compound	system	method	remark	result
displacement of 3 H$_{2}$O from [Ca(H$_{2}$O)$_{9}$]²⁺(aq) by C$_{6}$H$_{4}$O$_{2}$²⁻(aq) to form [Ca(C$_{6}$H$_{4}$O$_{2}$)(H$_{2}$O)$_{6}$](aq)	ligand, in any protonation state: catecholate	LC-ωPBE-D3(BJ)/SMD//B3LYP-D4 with no outer waters	the same calculation in ωB97M-V/SMD missed its lab check; the method's mean absolute error on like measurements is 8.8 log units	log10 of the binding constant at 25 °C 18.7
the aqueous equilibrium [CrF2(H2O)4]⁺ + F⁻ ⇌ [CrF3(H2O)3] + H2O	-	ωB97M-V/SMD//B3LYP-D4 with 12 explicit outer waters	this method missed its lab check; the method's mean absolute error on like measurements is 1.8 log units	log10 of the binding constant at 25 °C 3.6; standard Gibbs energy of reaction at 25 °C -20.7 kJ/mol
[Bi(H$_{2}$O)$_{8}$]3+ + C$_{2}$H$_{8}$N$_{2}$ = [Bi(C$_{2}$H$_{8}$N$_{2}$)(H$_{2}$O)$_{5}$]3+ + 3 H$_{2}$O (aqueous)	ligand, in any protonation state: ethylenediamine	PBE0-D3(BJ)/SMD//B3LYP-D4 with no outer waters	the same calculation in ωB97M-V/SMD missed its lab check; the method's mean absolute error on like measurements is 8.8 log units	log10 of the binding constant at 25 °C 15.4
conversion of [InF$_{3}$(H$_{2}$O)$_{4}$] to [InF$_{4}$(H$_{2}$O)$_{2}$]⁻ in water by uptake of one F⁻ ion and loss of 2 H$_{2}$O	-	ωB97M-V/SMD//B3LYP-D4 with no outer waters	this method missed its lab check; the method's mean absolute error on like measurements is 8.1 log units	log10 of the binding constant at 25 °C 17.3; standard Gibbs energy of reaction at 25 °C -99.0 kJ/mol
aqueous equilibrium [Sn(H2O)5]²⁺ + C2H4O7P2⁴⁻ ⇌ [Sn(C2H4O7P2)(H2O)2]²⁻ + 3 H2O	ligand, in any protonation state: 1-hydroxyethane-1,1-diphosphonate	ωB97M-V/SMD//B3LYP-D4 with no outer waters	this method missed its lab check; the method's mean absolute error on like measurements is 8.1 log units	log10 of the binding constant at 25 °C 40.5; standard Gibbs energy of reaction at 25 °C -231.2 kJ/mol
HS⁻ binding to [Cu(H$_{2}$O)$_{4}$]⁺ in water to give [Cu(HS)(H$_{2}$O)] with release of 3 H$_{2}$O	ligand, in any protonation state: sulfide	ωB97M-V/SMD//B3LYP-D4 with 12 explicit outer waters	this method missed its lab check; the method's mean absolute error on like measurements is 1.8 log units	log10 of the binding constant at 25 °C 9.8; standard Gibbs energy of reaction at 25 °C -56.0 kJ/mol
the aqueous equilibrium [In(H2O)6]³⁺ + NH2OH ⇌ [In(NH2OH)(H2O)5]³⁺ + H2O	ligand, in any protonation state: hydroxylamine	PBE0-D3(BJ)/SMD//B3LYP-D4 with 12 explicit outer waters	the same calculation in ωB97M-V/SMD missed its lab check; the method's mean absolute error on like measurements is 2.2 log units	log10 of the binding constant at 25 °C 4.0
C$_{2}$H$_{4}$NO$_{2}$⁻ binding to [Co(C$_{2}$H$_{4}$NO$_{2}$)(H$_{2}$O)$_{4}$]⁺ in water to give [Co(C$_{2}$H$_{4}$NO$_{2}$)$_{2}$(H$_{2}$O)$_{2}$] with release of 2 H$_{2}$O	ligand, in any protonation state: glycinate	r2SCAN-D4/SMD//B3LYP-D4 with no outer waters	the same calculation in ωB97M-V/SMD missed its lab check; the method's mean absolute error on like measurements is 8.8 log units	log10 of the binding constant at 25 °C 9.9
the aqueous equilibrium [Ru(H2O)6]³⁺ + C6H15NO3 ⇌ [Ru(C6H15NO3)(H2O)3]³⁺ + 3 H2O	ligand, in any protonation state: triethanolamine	ωB97M-V/SMD//B3LYP-D4 with 12 explicit outer waters	this method missed its lab check; the method's mean absolute error on like measurements is 1.8 log units	log10 of the binding constant at 25 °C 10.7; standard Gibbs energy of reaction at 25 °C -60.8 kJ/mol
complexation reaction [Ru(H$_{2}$O)$_{6}$]³⁺ + C$_{3}$H$_{2}$O$_{4}$²⁻ = [Ru(C$_{3}$H$_{2}$O$_{4}$)(H$_{2}$O)$_{4}$]⁺ + 2 H$_{2}$O in water	ligand, in any protonation state: malonate	PBE0-D3(BJ)/SMD//B3LYP-D4 with no outer waters	the same calculation in ωB97M-V/SMD missed its lab check; the method's mean absolute error on like measurements is 8.8 log units	log10 of the binding constant at 25 °C 28.0
aqueous-phase ligand exchange [Ga(CH$_{3}$N$_{5}$)(OH)(H$_{2}$O)$_{4}$]²⁺ + CH$_{2}$N$_{5}$⁻ → [Ga(CH$_{3}$N$_{5}$)$_{2}$(OH)$_{2}$(H$_{2}$O)$_{2}$]⁺ + H$_{2}$O	ligand, in any protonation state: 5-aminotetrazolate	r2SCAN-D4/SMD//B3LYP-D4 with 12 explicit outer waters	the same calculation in ωB97M-V/SMD missed its lab check; the method's mean absolute error on like measurements is 1.9 log units; a structure keeps a stray imaginary mode	log10 of the binding constant at 25 °C 2.2
complexation equilibrium [YCl(H$_{2}$O)$_{7}$]²⁺ + Cl⁻ ⇌ [YCl$_{2}$(H$_{2}$O)$_{6}$]⁺ + H$_{2}$O in water	-	ωB97M-V/SMD//B3LYP-D4 with no outer waters	this method missed its lab check; the method's mean absolute error on like measurements is 8.1 log units	log10 of the binding constant at 25 °C 5.1; standard Gibbs energy of reaction at 25 °C -28.9 kJ/mol
the aqueous equilibrium [TiCl3(H2O)3]⁺ + Cl⁻ ⇌ [TiCl4(H2O)2] + H2O	-	PBE0-D3(BJ)/SMD//B3LYP-D4 with no outer waters	the same calculation in ωB97M-V/SMD missed its lab check; the method's mean absolute error on like measurements is 8.8 log units	log10 of the binding constant at 25 °C 11.9
reaction of [Zn(H$_{2}$O)$_{6}$]²⁺ with C$_{3}$H$_{10}$N$_{2}$ in water to give [Zn(C$_{3}$H$_{10}$N$_{2}$)(H$_{2}$O)$_{4}$]²⁺ and 2 H$_{2}$O	ligand, in any protonation state: 1,3-diaminopropane	ωB97M-V/SMD//B3LYP-D4 with 12 explicit outer waters	this method missed its lab check; the method's mean absolute error on like measurements is 1.8 log units	log10 of the binding constant at 25 °C 8.7; standard Gibbs energy of reaction at 25 °C -49.6 kJ/mol
displacement of 2 H$_{2}$O from [Mn(H$_{2}$O)$_{6}$]²⁺(aq) by C$_{2}$H$_{6}$O$_{7}$P$_{2}$²⁻(aq) to form [Mn(C$_{2}$H$_{6}$O$_{7}$P$_{2}$)(H$_{2}$O)$_{4}$](aq)	ligand, in any protonation state: 1-hydroxyethane-1,1-diphosphonate	PBE0-D3(BJ)/SMD//B3LYP-D4 with 12 explicit outer waters	the same calculation in ωB97M-V/SMD missed its lab check; the method's mean absolute error on like measurements is 2.2 log units	log10 of the binding constant at 25 °C 7.3
CHO$_{2}$⁻ binding to [Cu(H$_{2}$O)$_{4}$]⁺ in water to give [Cu(CHO$_{2}$)(H$_{2}$O)$_{2}$] with release of 2 H$_{2}$O	ligand, in any protonation state: formate	LC-ωPBE-D3(BJ)/SMD//B3LYP-D4 with no outer waters	the same calculation in ωB97M-V/SMD missed its lab check; the method's mean absolute error on like measurements is 8.8 log units	log10 of the binding constant at 25 °C 6.5